DFT results

the gas-phase dissociation PbI3 → PbI2 + I
functional: PBE0-D3(BJ)//ωB97X-D3(BJ)
remark: not checked against measurements
D_0: 0.73 eV

amorphous InGaZnO4 of low density (4.75 g/cm³), O atom (bonded to 1 In and 3 Ga; to 1 In and 2 Ga without the defect; 2.75 Å from the defect) at an O vacancy holding two H (charge 0; as two H on metals; the missing O was bonded to 2 In, 1 Ga and 1 Zn; nearest metals Zn at 2.0 Å, Ga at 2.4 Å, In at 2.5 Å, In at 2.5 Å and Ga at 3.3 Å)
functional: DFT (r2SCAN)
remark: not checked against measurements; a learned potential made the glass; with the core hole its sign may differ
ΔEB(O 1s, initial state) with respect to the pristine-film O average: -0.11 eV
O 1s binding energy shift without final-state effects, relative to the same atom in the absence of the defect: -0.18 eV

AlN(0001), with NH2 on three in four of the top Al atoms and NH3 on the rest, bis(tert-butylimido)bis(dimethylamido)molybdenum adsorbed, 1.00 nm² cell, gas at 10 Pa
functional: transition-state theory on HSE06-D3(BJ)//r2SCAN+rVV10
remark: not checked against measurements; crowded by its periodic images; the polar slab has an unscreened field
log10 θ_mol,eq (fractional, non-reactive) at 250 °C: -5.8

a-Si3N4 with 4.3 F/nm² and 4.3 NH/nm², reaction MoCl5 → MoCl4* + Cl* (opening one of the surface's Si-N bonds), in-plane cell area 1.16 nm²
functional: r2SCAN+rVV10
remark: its edge-sharing tetrahedra may be unusually reactive; one patch of a glass that a learned potential made; the slab has a lower form
d_Mo-N (new bond, product state): 1.91 Å
d_Cl-Si (new bond, product state): 2.05 Å

NNb2 in P-31m, #162, Al diffusion via vacancies, Nb-site substitutional–vacancy pair, vacancy also on the Nb site
functional: RPBE on r2SCAN geometries
remark: not checked against measurements
solute–vacancy binding energy (positive = attractive): 0.07 eV

amorphous In-Ga-Zn oxide (In:Ga:Zn = 5:1:6), In atom (bonded to 5 O; 3.74 Å from the defect) at an O vacancy (charge +2; the missing O was bonded to 1 In and 3 Zn; nearest metals Zn at 2.0 Å, In at 2.3 Å, Zn at 2.4 Å, Zn at 2.5 Å and In at 3.6 Å)
functional: DFT (r2SCAN)
remark: not checked against measurements; a learned potential made the glass; without the cell's charged background, about 0.2 eV higher per unit of positive charge; with the core hole its sign may differ
ΔEB(In 1s, initial state) with respect to the pristine-film In average: 0.37 eV
In 1s binding energy shift without final-state effects, relative to the same atom in the absence of the defect: 0.03 eV

HBr attack on a TaO(OH)2-OTaO(OH)2 cluster representing Ta2O5 with Ta–O bond rupture in aqueous medium, pathway with the new ligand coordinating to the metal first, 3 additional explicit waters, preformed etchant complex at 1 mol/L
functional: PBE0-D3(BJ)/SMD//B3LYP-D4
remark: this method missed its lab check; the metal has fewer neighbors than in many solids, so may react far more easily than its film; the metal may hold too few waters; ωB97M-V's barriers on metals are below measured ones; forms with a further bridge, which can be much lower, were left out
ΔG‡(25 °C, largest rise from reactants or any earlier minimum, incl. off-path): 56.2 kJ mol⁻¹
lg(k/s⁻¹) per bond from Eyring theory at 25 °C and c(preassociated etchant) = 1 mol/L: 2.9

amorphous In-Zn oxide (In:Zn = 1:3), In atom (with a share of the trapped electrons; neighbours O at 2.11, 2.12, 2.16, 2.36 and 2.44 Å; nearest metal In at 2.79 Å; 4.25 Å from the defect) at interstitial H (charge -1; as a hydroxyl; nearest metals Zn at 2.4 Å, Zn at 2.5 Å, Zn at 2.6 Å, Zn at 2.6 Å and Zn at 2.7 Å)
functional: DFT (r2SCAN)
remark: such values missed their lab check, which had only other elements; a learned potential made the glass; it may ionize in a larger cell; metals trap two of the electrons, and in HSE06 such forms are almost never as stable as charge +1
¹¹⁵In C_Q: -147 MHz
electric-field-gradient (EFG) asymmetry η: 0.14